First-principles data

compound & symmetry & system & theory & remark & result \\
\hline
B_i in a-HfO₂/a-SiO₂ between (001)-oriented TiN electrodes with an O excess of 1.7 nm⁻² & - & 1.5 Å from the electrode's outer plane at interface 1 (with the amorphous HfO2), 8.6×10¹³ per cm² & hybrid DFT (HSE06) & one site in one model & number of electrons donated to the metal gate by the defect, Bader partitioning 1.72; Q_Bader(B) 2.32 e \\
gas-phase abstraction MoHCp(CO)3 + NH2 → MoCp(CO)3 + NH3 & - & - & PBE0-D3(BJ)//ωB97X-D3(BJ) & the same calculation in ωB97M-V missed its lab check on transition metals' reaction enthalpies & 298 K reaction enthalpy -156.7 kJ/mol \\
t-phase HfO₂ (P42/nmc) with 6.25% Tm (cation-site basis) and 1.56% compensating O vacancies (O-site basis) & - & relaxed lattice parameters and positions (zero stress), one Hf₃₀Tm₂O₆₃ SQS, no configurational averaging & DFT (PBEsol) & not checked against measurements & one third of the trace of the optical dielectric tensor 5.13 \\
Pt(MeCp)Me3 adsorbed on Si(111), with one CH3 on each top Si atom & - & 0.87 intact molecules per nm² & ωB97M-V//r2SCAN+rVV10 & not checked against measurements & E_slab+ads − E_slab − E_ads,free -0.54 eV \\
interstitial Ga atom in low-density a-SiO₂ & - & charge state +1, averaged over cells & DFT (r2SCAN) & not checked against measurements; the glass is a bond-switching model & migration barrier over 10 Å from the lowest-energy site 0.36 eV \\
O_i near the HfO₂/SiO₂/Si₀.₅Ge₀.₅(001) interface (Si₀.₅Ge₀.₅ strained to Si) & - & 0.8 Å deep in a-SiO₂ from interface 1 (top (001) surface of Si₀.₅Ge₀.₅), bonded to 2 Si at q = 0, to 2 Si at q = -2 & hybrid DFT (HSE06) & one site in one model; shallow levels aren't counted; its rebonding leaves an atom further out short of a bond & lowest-energy charge state with the Fermi level at the Si₀.₅Ge₀.₅ valence band edge 0.00 e; stable charge state at the CBM of Si₀.₅Ge₀.₅ -1 e \\
2H-AlN & - & hafnium-gallium pair (Hf_Al–Ga_Al), charge 0, spin 1/2, about C1 symmetry, nucleus: Ga with 4 N at 1.93 to 1.95 Å, part of the defect, 3.14 Å from the atom with the most spin & DD-PBE0 on HSE06 geometries & - & nuclear quadrupole coupling constant (NQCC) of gallium-69 6.41 MHz; N↑ − N↓ in the atom's Voronoi cell 0.009 electrons \\
bilayer of GaSe-type Ga2SSe (S-Ga-Ga-Se from the bottom) on GaS midway between AbbA BaaB and AbbA CbbC stacking & - & atomic planes listed from the bottom, A/B/C for anions, layers strained to share one in-plane unit cell & optB86b-vdW & not checked against measurements & out-of-plane potential difference (top minus bottom, in vacuum) 249.9 mV \\
gaseous Ru(dmbd) & - & name: (2,3-dimethylbutadiene)ruthenium & binary-encounter-Bethe (BEB) theory on G0W0 levels//ωB97X-D3(BJ) & not checked against measurements & Maxwellian-averaged ionization rate coefficient at an electron temperature of 2 eV 2.8e-15 m³/s; Maxwellian-averaged ionization rate coefficient at an electron temperature of 3 eV 1.3e-14 m³/s; Maxwellian-averaged ionization rate coefficient at an electron temperature of 5 eV 5.8e-14 m³/s; Maxwellian-averaged ionization rate coefficient at an electron temperature of 10 eV 2.3e-13 m³/s \\
hydroxylated monoclinic HfO₂ (-111) facet with 2.3 terminal OH and 2.3 μ-OH groups per nm² & - & surface O atom (bonded to H and Hf, and to Al of the adsorbate; 0.1 Å above the adsorbate-free surface's top heavy atom) beside the adsorbed product of the step O-H* + AlMe3 → O-AlMe2* + CH4, surface coverage 0.76 nm⁻² & r2SCAN+rVV10 & the product may have lower forms & O–H bond length 0.96 Å; O–Hf bond length 2.17 Å; r(O_surf–Al_ads) 1.85 Å \\
Aurivillius-phase SrBi2Ta2O9 & Cmc21 & Ba on Sr's site, with the pure elements as reservoirs & r2SCAN with HSE06 band edges & not checked against measurements & formation energy for EF in the middle of the band gap 0.50 eV; thermodynamically stable charge state at EF = E_VBM + Eg/2 0.00 e \\
ALD surface step Ru(CH₂CHCHCH₂)(CO)₃* + O* → Ru(CO)₃* + CH₂CHCHCH₂O* on Ru(0001) with 10.1 nm⁻² of preadsorbed O & - & A = 1.59 nm² & r2SCAN+rVV10//rev-vdW-DF2 & the same calculation in rev-vdW-DF2 missed its lab check on clean surfaces' barriers; a ligand is bound by another atom than usual; the barrier may be too low, as DFT didn't follow the whole path; a lower path may have been missed; only an estimate, as no saddle converged & activation barrier from reactants adsorbed at infinite separation 2.53 eV \\